- tetragonal Br₂Cl₄Rb₂Zr(101) slab in I4/m, No. 87, 11.9 Å thin film: HSE06 E_vac − E_CBM 3.0 eV